Formula; Space group; Case; Method; Remark; Result; experiment
tungsten diboride; No. 166; -; PBEsol; -; "modulus of elasticity in shear 249 GPa; Young modulus 598 GPa"; -
CaMnO3; Pnma; -; r2SCAN; -; "modulus of elasticity in shear 114 GPa; Young modulus 288 GPa"; -
Ni₃Ga₂Al(0001) slab; No. 187; no spin; r2SCAN; -; surface energy 1.6 J m⁻²; -
Ru2AlSi; Fm-3m; (210) surface; r2SCAN; -; surface energy 2.6 J m⁻²; -
Mn₄GeAs₃; No. 221; -; r2SCAN; -; "modulus of elasticity in shear 40 GPa; Young modulus 103 GPa"; -
CuInSiS4; I-4; -; r2SCAN; -; "D_calc 3.64 g/cm3; formation energy with respect to competing phases -7 meV/atom; crystal binding energy relative to isolated atoms 3.95 eV per atom"; -
WTeSe(101̄2) slab; No. 159; -; r²SCAN+rVV10; perhaps lowered by a distortion; surface energy 0.8 J m⁻²; -
aluminium oxyfluoride; No. 62; -; HSE06; -; calculated band gap E_g 7.3 eV; -
Ag₃Al₂V₃O₁₂; No. 230; -; r2SCAN; -; "modulus of elasticity in shear 48 GPa; Young modulus 128 GPa"; -
zinc titanium nitride(120) slab; No. 6; -; r²SCAN+rVV10; may be polar; surface energy 2.0 J m⁻²; -
Ge₃Sb₄O₁₂; No. 220; -; r2SCAN; -; magnetization M 0.0 μB/atom; -
VRu₃; No. 12; -; r2SCAN; -; "formation energy with respect to competing phases 149 meV/atom; density of states at the Fermi level 1.06 per eV per atom"; -
tantalum monoboride(111) slab; No. 62; -; r2SCAN; -; surface energy 3.5 J m⁻²; -
LaBiSe; No. 129; -; r²SCAN+rVV10; -; "modulus of elasticity in shear 40 GPa; Young modulus 99 GPa"; -
Sr4PbO5; I4/m; -; HSE06; -; "calculated E_g^dir 3.52 eV; calculated energy gap including spin-orbit interaction 2.87 eV; D_calc 6.16 g/cm3; formation energy with respect to competing phases 32 meV/atom"; -
CsBa₂ReO₆; No. 14; -; r2SCAN; -; calculated band gap E_g 2.5 eV; -
3C-SiC; F-43m; start: r²SCAN, carriers: holes; G₀W₀@r²SCAN, with spin-orbit coupling where it matters, averaged at 300 K, over all directions; -; average hole effective mass (G0W0) 0.67 m_e; hole mass = 0.45 m_e (3C)
Fe₂B₃; No. 194; -; r2SCAN; the magnetic order is undecided; magnetization M 0.0 μB/atom; -
RaSi₅PN₉; No. 9; -; HSE06; -; calculated band gap E_g 5.3 eV; -
Hf₅O₉S; No. 14; -; r2SCAN; -; "average surface energy of the equilibrium crystal shape 0.92 J m⁻²; percentage area of the main crystallographic form in the equilibrium habit 52 %; particle flatness (Wulff model) 2.42; elongation of the crystal's equilibrium form 1.13; sphericity of the Wulff shape 0.76; formation energy of a 5 nm nanoparticle -3.462 eV per atom"; -
BiAsO3; P212121; -; r2SCAN; -; cell volume per atom 15 Å3/atom; -
CrZr₁₅O₇N₁₇; No. 1; -; r2SCAN; -; "D_calc 5.69 g/cm3; formation energy with respect to competing phases 64 meV/atom; crystal binding energy relative to isolated atoms 6.94 eV per atom"; -
IrPd₁₂Pt₁₂Cu₇; No. 123; -; r2SCAN; -; "modulus of elasticity in shear 69 GPa; Young modulus 186 GPa"; -
cupric nitrate(001) slab; No. 61; -; r²SCAN+U+rVV10; -; ionization potential (IP) 8.3 eV; -